Crystal & Space group & System & Method & Remark & Calculated widest gap near the Fermi level [eV] \\
\hline
PbPdF6 & R-3m & substitutional Cr impurity at the Pd site (Cr_Pd), 1 in 4 & HSE & doubtful & 2.963 \\
Ga2CdSe2Te2 & C2 & neutral vacancy on the Cd sublattice (V_Cd), 35-atom cell & HSE & - & 1.759 \\